Computed values

crystal	symmetry	system	method	remark	result
sublimation Ga2(C8H18As)2(Et)4(s) → Ga2(C8H18As)2(Et)4(g) (C8H18As has SMILES CC(C)(C)[As-]C(C)(C)C)	-	hypothetical P2/c molecular crystal with 2 formula units in the primitive cell, packing taken from the In analog	rev-vdW-DF2	this method missed its lab check on differences between like compounds	change in zero-point energy on sublimation -2.6 kJ/mol
the aqueous cleavage of the Si-Cl bond of SiCl2(OH)-Cl by HF	-	3 further explicit waters, etchant at 1 mol/L, associative path	ωB97M-V/C-PCM//B3LYP-D4	this method missed its lab check	Gibbs energy of the reactant complex relative to the separated reactants (25 °C) 16.3 kJ/mol; Gibbs energy of the first transition state relative to the separated reactants (Si-F forms and 2 H transfers, 25 °C) 49.7 kJ/mol; Gibbs energy of the intermediate relative to the separated reactants (adduct, 25 °C) 7.2 kJ/mol; Gibbs energy of the second transition state relative to the separated reactants (Si-Cl breaks, 25 °C) 9.9 kJ/mol; Gibbs energy of the product complex relative to the separated reactants (25 °C) -21.7 kJ/mol
gaseous SnMeF2⁺	-	singlet, cation of: difluoro(methyl)tin	ωB97X-D3(BJ)	-	Hirshfeld charge on the Sn atom 1.15 e; Hirshfeld charge on the methyl ligand 0.24 e; Hirshfeld charge on each F atom -0.20 e
amorphous InGaZnO4 quenched at 270 K/ps	-	O atom (bonded to 1 In and 3 Zn at 1.94 to 2.16 Å), quenched, defect-free, sample ID 8	HSE06 on r2SCAN geometries	such values missed their lab check; a learned potential made the glass	quadrupole coupling C_Q of ¹⁷O 3.41 MHz
NO overlayer on IrAl(110) with both Al and Ir exposed	-	1.02 nm² surface supercell	RPBE//rev-vdW-DF2	not checked against measurements; at best metastable in rev-vdW-DF2	mean adsorption energy per adsorbate (negative if bound) (13.7 per nm²) -0.44 eV
gaseous 4-FC6H4NH2	-	name: 4-fluoroaniline	binary-encounter-Bethe (BEB) theory on Hartree-Fock orbitals with an ωB97M-V threshold	not checked against measurements	total electron-impact ionization cross section at 50 eV 13.7 Å²; total electron-impact ionization cross section at 70 eV 14.9 Å²; total electron-impact ionization cross section at 100 eV 14.8 Å²; total electron-impact ionization cross section at 200 eV 12.1 Å²; total electron-impact ionization cross section at 500 eV 7.27 Å²; total electron-impact ionization cross section at 1000 eV 4.46 Å²
C6H6 on the Si-terminated C49-TiSi2(021) surface (a < c < b)	-	-	RPBE//rev-vdW-DF2	the same calculation in rev-vdW-DF2 missed its lab check	adsorption energy (negative if bound) 0.18 eV; formation energy (against CH4(g) and H2(g)) 7.18 eV
amorphous In-Ga-Zn oxide (In:Ga:Zn = 5:1:6)	-	O atom (bonded to 2 In and 1 Zn; to 2 In, 1 Ga and 1 Zn without the defect; 1.78 Å from the defect) at an O vacancy (charge +2; the missing O was bonded to 2 In and 2 Zn; nearest metals Zn at 1.9 Å, In at 2.2 Å, In at 2.3 Å, Zn at 2.6 Å and Ga at 3.2 Å)	LAK on r2SCAN geometries	such values missed their lab check; a learned potential made the glass	quadrupole coupling C_Q of ¹⁷O 4.88 MHz
Ta(CH3)Br4 adsorbed on Al-terminated Al3Ta(110)	-	-	r2SCAN+rVV10//rev-vdW-DF2	the same calculation in rev-vdW-DF2 missed its lab check	formation energy (against Ta(s), HBr(g), CH4(g) and H2(g)) -4.90 eV
La2Ru3Ge5	Ibam, #72	structure optimized with r2SCAN, axes chosen so that b > a > c	r²SCAN	-	mean Fermi velocity 3.53 ×10⁵ m/s
interstitial oxygen in amorphous Ga2O3	-	at a site where it relaxes in charge state 0 to a peroxide ion, with O–Ga bonds of 1.97 and 2.01 Å on one O and 1.88 and 2.12 Å on the other	HSE06 (relaxed in HSE06)	a learned potential made the glass; not checked against measurements, and a related check on crystals missed; the RPA puts such levels lower in energy; one site in one model	transition level below conduction band (0/-2) 1.84 eV
dissociation of adsorbed CH2CHCH2 into adsorbed CH2CCH2 and H on Ir(211)	-	-	harmonic transition-state theory on r2SCAN+rVV10//rev-vdW-DF2	the same calculation in rev-vdW-DF2 missed its lab check on barriers	log10 of the forward rate constant in s⁻¹ (200 °C) 6.1; log10 of the forward rate constant in s⁻¹ (300 °C) 7.2; log10 of the forward rate constant in s⁻¹ (400 °C) 8.0; log10 of the backward rate constant in s⁻¹ (300 °C, per site at unit coverages) 7.6
P42/mnm SnO2 with [Ge_Sn] = 1.1×10²¹ cm⁻³ (4.17% of Sn sites)	-	neutral dopants in a periodic supercell, undoped r2SCAN lattice parameters, without SOC	r²SCAN	not checked against measurements	dopant scattering potential for electrons (rms matrix element times cell volume, between states 0.65 Å⁻¹ apart and 1.50 eV from the band edge) 5 eV Å³
HfO2 in the tetragonal P42/nmc structure with Gd replacing 6.25% of the cations and F replacing 3.12% of the anions	-	zero pressure, one Hf30Gd2O62F2 SQS	GGA-PBEsol	not checked against measurements; the tetragonal cell is distorted, and is tetragonal only on average	shortest edge of the pseudocubic cell 5.080 Å; middle edge of the pseudocubic cell 5.092 Å; longest edge of the pseudocubic cell 5.186 Å
the reaction SiH3OCH(CH2N(CH3)2)(CH3)* → SiH2OCH(CH2N(CH3)2)(CH3)* + H* on Cu(111)	-	-	r2SCAN+rVV10//rev-vdW-DF2	the same calculation in rev-vdW-DF2 missed its lab check; it probably has a faster way to split; DFT didn't follow the whole path; the top lies below the separated reactants or products	activation barrier from the adsorbed reactant -0.22 eV; energy of the transition state relative to the gas-phase reactant -0.99 eV
2H-MoTe2	-	Mo-site Zr	G₀W₀@r2SCAN + r2SCAN+rVV10 relaxation energies	less sure for a partly filled d or f shell; not converged with the cell's size; not checked against measurements	transition level above valence band (-1/-2) 0.59 eV
a Si dangling bond (backed by two N and one O) with added SH near the interface of Si4O5N2 on Si(001)	-	1.9 Å into the amorphous Si4O5N2 from interface 1	HSE	one site in one model; the site was built around H, so may be tight; a lower structure may be missing; not checked against measurements	passivation reaction energy (negative if exothermic) exchanging atoms with orthorhombic S8 and H2 molecules (Fermi level at mid-gap of Si) -1.46 eV; passivation reaction energy (negative if exothermic) from H2S, releasing 1/2 H2 (Fermi level at mid-gap of Si) -1.04 eV
amorphous SnO2	-	-	DD-PBE0	a learned potential made the glass; not checked against measurements	electronic dielectric constant 3.86
acetylacetone (enol) adsorbed on hydroxylated bixbyite Y2O3(111), with 3.1 bridging OH per nm²	-	coverage 0.52 per nm², reacted: split into C5H7O2 (on Y) and H (on O), 1 O-H bond opened	rev-vdW-DF2//r2SCAN+rVV10	not checked against measurements; other products may be lower	reactive adsorption energy from the gas (negative if exothermic) -2.16 eV
reaction Ni(iPr-amd)* + H* → Ni* + HiPr-amd* on Ni/Si-terminated NiSi(111)	-	HiPr-amd: N,N'-diisopropylacetamidine, iPr-amd: N,N'-diisopropylacetamidinate	harmonic transition-state theory on rev-vdW-DF2	this method missed its lab check on barriers; no saddle was found on the path	log10 of the forward rate constant in s⁻¹ (200 °C, per site at unit coverages) -7.2; log10 of the forward rate constant in s⁻¹ (300 °C, per site at unit coverages) -3.4; log10 of the forward rate constant in s⁻¹ (400 °C, per site at unit coverages) -0.7; log10 of the backward rate constant in s⁻¹ (300 °C, per site at unit coverages) 1.4
β-Si3N4	-	O–C defect pair (O_{N}–C_{Si}), charge 0, Cs symmetry, local vibrational mode: the only one, mainly a stretch of N-C	r²SCAN	may lie within the host's longitudinal optical band	isotope shift of the harmonic wavenumber (¹³C in place of ¹²C at the defect's C) -23.5 cm-1; isotope shift of the harmonic wavenumber (¹⁵N in place of ¹⁴N at an N 1.44 Å from the defect's C) -8.5 cm-1
t-ZrO2 (101) slab in vacuum (P42/nmc, 5 cation layers)	-	bare surfaces, 1 × 2 lateral supercell, indices for lattice parameters 3.6, 3.6 and 5.2 Å	r2SCAN on r2SCAN+rVV10 geometries	not checked against measurements	surface energy (mean of both faces) 1.21 J/m2; energy relative to the bulk monoclinic (P21/c) phase 424.4 meV per cation; energy of the crystal that it was cut from relative to the bulk monoclinic (P21/c) phase 79.8 meV per cation; magnitude of the difference between its faces' vacuum levels 0.00 eV
pyrrole adsorbed on amorphous Si2N2O with 1.7 NH2, 3.4 OH and 3.4 NH per nm²	-	molecular adsorption, coverage 0.85 nm⁻²	ωB97M-V//r2SCAN+rVV10	not checked against measurements; one small patch, and a learned potential made the glass; the surface is metastable, as it has a lower form	adsorption energy (negative if bound) -0.68 eV
SiMe3(NHSiMe3) adsorbed on diamond(100)-(2×1), with one H on each dimer atom	-	coverage 0.99 per nm², intact	r2SCAN+rVV10	not checked against measurements	adsorption energy (negative if bound) -0.57 eV
dissociative electron attachment to gas-phase CHI3 yielding I⁻ and CHI2	-	-	r2SCAN-D4//ωB97X-D3(BJ)	not checked against measurements	thermochemical threshold energy at 0 K -1.31 eV
non-crystalline In2O3	-	In atom (bonded to 6 O; 3.86 Å from the defect) at interstitial H (charge -1; as a hydroxyl; nearest metals In at 2.6 Å, In at 2.7 Å, In at 2.8 Å, In at 2.9 Å and In at 2.9 Å)	r²SCAN	not checked against measurements; a learned potential made the glass; it may ionize in a larger cell; metals trap two of the electrons, and in HSE06 such forms are almost never as stable as charge +1; includes a lasting rearrangement of the glass; without the cell's charged background, about 0.2 eV higher per unit of positive charge; with the core hole its sign may differ	initial-state In 1s binding-energy shift (relative to its element's mean in the defect-free film) 0.03 eV; initial-state In 1s binding-energy shift (relative to the same atom without the defect) 0.01 eV
O at an interstitial site in amorphous In-Ga-Zn oxide (In:Ga:Zn = 1:4:1 at. ratio)	-	site that forms a peroxide in charge state 0, with one O bonded to Ga at 1.96 Å and In at 2.28 Å and the other to Ga at 1.97 and 2.11 Å	HSE	a learned potential made the glass; not checked against measurements, and a related check on crystals missed; one site in one model	transition level above valence band (0/-2) 1.85 eV
OH-terminated amorphous TiO2 (4.1 OH nm⁻²)	-	reaction C4H12NOSi* + H* → C4H13NOSi at a full inhibitor layer of bis(dimethylamino)dimethylsilane (bound by SiMe2(NMe2)2 + H* → SiC4H12N* + C2H7N; 2.0 per nm²), 1.46 nm² surface unit cell	transition-state theory on HSE06-D3(BJ)//r2SCAN+rVV10	r2SCAN+rVV10 missed its lab check on layers' densities and losses; a higher saddle may lie on the way; one patch of a glass that a learned potential made; the loss may only thin the layer	log10 of the net rate per site in s⁻¹, ignoring competing reactions (150 °C) 1.6; log10 of the net rate per site in s⁻¹, ignoring competing reactions (250 °C) 4.5; log10 of the net rate per site in s⁻¹, ignoring competing reactions (350 °C) 5.8; log10 of the net rate per site in s⁻¹, ignoring competing reactions (450 °C) 6.6
pristine Ru(0001)	-	reaction Ru(tmm)(CO)3 → C7H5O3Ru* + H* (by C-H scission; Ru(tmm)(CO)3 = tricarbonyl(trimethylenemethane)ruthenium) at a full inhibitor layer of 1,3-dimethylimidazol-2-ylidene (bound by IMe → C5H7N2* + ½ H2; 3.8 per nm²), 1.57 nm² surface unit cell	rev-vdW-DF2//r2SCAN+rVV10	not checked against measurements; from a constrained structure, not a true saddle	transition-state energy (relative to the separated reactants) 3.81 eV; activation barrier (from the adsorbed state) 4.26 eV; shift of the transition-state energy by the inhibitor (inhibited less uninhibited surface, each at its best site) 6.84 eV
Re at the Σ13 (431)[-111] symmetric tilt grain boundary in bcc Mo	-	substituting for Mo 2.3 Å from the boundary plane, one solute atom per 1.01 nm²	r²SCAN	this method missed its lab check	segregation energy from a substitutional site in bulk Mo (negative if bound) -0.13 eV
BN	F-43m	C on B's site, charge +1, no free-carrier scattering, 1e20 defects/cm³	HSE06 (partly with r2SCAN force constants) + T-matrix and Boltzmann transport	the same calculation in r2SCAN missed its lab check on dopants that give free carriers; the defect's scattering is probably a little low	lattice thermal conductivity at 300 K (with only the defect's force-constant change) 853 W/(m K)
second transition state in the aqueous cleavage of the Ge-Si bond of Ge(OSiH3)2(SiH3)-SiH3 (a cluster model of SiGe under its native oxide) by water	-	3 further explicit waters, in pure water, direct path with no adduct; at this point: 2 H transfers	ωB97M-V/SMD//B3LYP-D4	-	intrinsic atomic orbital charge on the central Ge 1.30 e; intrinsic atomic orbital charge on the leaving Si -0.08 e